## a-ZrO2 covered by IrSn
r²SCAN with HSE06 band edges results
remark: a learned potential made the glass; doubtful
hole injection barrier: 3.579 eV

## amorphous Hf0.7Sm0.3O1.85 on 4H-SiC
r²SCAN with hybrid band edges results
remark: a learned potential made the glass; 4f levels left out
hole tunneling barrier: 2.277 eV

## a-Al2O3 covered by largely disordered HfNi, with 4.5 interfacial O atoms per nm²
r²SCAN with HSE06 band edges results
remark: a learned potential made the glass; doubtful
hole injection barrier: 4.508 eV

## a-Ca0.6Sc0.4O1.2/GaN
r²SCAN with hybrid band edges results
remark: a learned potential made the glass
hole tunneling barrier: 1.004 eV

## a-Al0.7Zr0.3O1.65/4H-SiC
r²SCAN with hybrid band edges results
remark: a learned potential made the glass
hole tunneling barrier: 2.525 eV

## a-HfO2 covered by largely disordered IrPb, with 4.5 interfacial O atoms per nm²
r²SCAN with HSE06 band edges results
remark: a learned potential made the glass; doubtful
hole injection barrier: 2.924 eV

## a-Al2O3 covered by crystalline Ta3AlN4
r²SCAN with HSE06 band edges results
remark: a learned potential made the glass; doubtful
hole injection barrier: 4.38 eV

## largely disordered AgY on amorphous Al2O3
r²SCAN with HSE06 band edges results
remark: a learned potential made the glass; doubtful
hole injection barrier: 5.018 eV

## AlZr on amorphous Al2O3
r²SCAN with HSE06 band edges results
remark: a learned potential made the glass; doubtful
hole injection barrier: 4.637 eV

## a-Al2O3 covered by Mo3Nb
r²SCAN with HSE06 band edges results
remark: a learned potential made the glass; doubtful
hole injection barrier: 4.33 eV

## amorphous Y0.7Zr0.3O1.65 on 4H-SiC
r²SCAN with hybrid band edges results
remark: a learned potential made the glass
hole tunneling barrier: 2.517 eV

## a-SiO2 covered by Y
r²SCAN with HSE06 band edges results
remark: a learned potential made the glass; doubtful
hole injection barrier: 6.009 eV

## a-HfO2 covered by largely disordered LuRe, with 4.5 interfacial O atoms per nm²
r²SCAN with HSE06 band edges results
remark: a learned potential made the glass; doubtful
hole injection barrier: 4.53 eV

## a-HfO2 covered by largely disordered La3Ru, with 4.5 interfacial O atoms per nm²
r²SCAN with HSE06 band edges results
remark: a learned potential made the glass; doubtful
hole injection barrier: 4.706 eV

## a-Sn0.6Sr0.4O1.6/4H-SiC
r²SCAN with hybrid band edges results
remark: a learned potential made the glass
hole tunneling barrier: 2.453 eV

## a-Al2O3 covered by crystalline W3Ir, with 7 interfacial O atoms per nm²
r²SCAN with HSE06 band edges results
remark: a learned potential made the glass; doubtful
hole injection barrier: 3.516 eV